Computed values

PBEsol on rescaled r²SCAN geometries gives interstitial O in Ta2C (P-3m1) (under 1 bar of O2, if no compound forms) (remark: not checked against measurements; beyond the dilute limit, so only a formal value) a log10 of the solubility in O atoms per host atom (100 °C) of 27.4, a log10 of the solubility in O atoms per host atom (400 °C) of 12.9 and a log10 of the solubility in O atoms per host atom (800 °C) of 6.3.
r²SCAN+rVV10 on rescaled r²SCAN geometries gives interstitial O (O_i) in C2SiTi3 (P6_3/mmc) (O kicks out one C and occupies its site, O2 partial pressure of 1 bar, neglecting compound formation) (remark: not checked against measurements; the lowest interstitial has a host atom off its site, which may take a high barrier to reach; beyond the dilute limit, so only a formal value) a log10 of the solubility in O atoms per host atom (100 °C) of 33.4, a log10 of the solubility in O atoms per host atom (400 °C) of 16.5 and a log10 of the solubility in O atoms per host atom (800 °C) of 8.7.
PBEsol on rescaled r²SCAN geometries predicts that interstitial O (O_i) in NiSi2 (Fm-3m) (P_O2 = 1 bar, solid solution only, compounds not considered) (remark: not checked against measurements; beyond the dilute limit, so only a formal value) has a log10 of the solubility in O atoms per host atom (100 °C) of 8.9, a log10 of the solubility in O atoms per host atom (400 °C) of 3.1 and a log10 of the solubility in O atoms per host atom (800 °C) of 0.5.